DFT results

## In_W in free-standing monolayer 2H-WSe2
r2SCAN+rVV10 results
stable defect charge q (EF = midgap): 0.00 e

## In-site Cu in free-standing InSe single layer
dielectric-dependent range-separated hybrid r2SCAN results
stable defect charge q (EF = midgap): 0.00 e
upper limit of the stable charge-state range: 1 e
lowest stable charge state: -2 e

## substitutional Nb on the Mo site with an adjacent H adatom in freestanding single-layer 2H-MoTe2
HSE06 results
stable defect charge q (EF = midgap): 0.00 e
only stable charge state: 0.00 e

## vacancy of Cl in free-standing monolayer ZrNCl (β)
HSE06 results
stable defect charge q (EF = midgap): 1 e
upper limit of the stable charge-state range: 1 e
lowest stable charge state: 0.00 e